DFT results

r²SCAN+rVV10 gives SrScAs (P4/nmm) a real part of the dielectric function at 633 nm of 4.0 and a dielectric loss factor ε″ at 633 nm wavelength of 3.7.

r²SCAN shifted to the HSE06 gap predicts that Sm3CuSiS7 (P63) has a n_o(589 nm) of 2.75 and an index of refraction along c at a wavelength of 589 nm of 2.64.

r²SCAN predicts that TiCrSi (P4/nmm) has a heat of formation of -0.53 eV/atom.

r²SCAN gives Pd6CuZn2 (P42/mnm) a CIELAB lightness of 81, a CIELAB red-green coordinate a* of 1, a b* of 3 and a chroma in the CIE L*a*b* colour space of 3.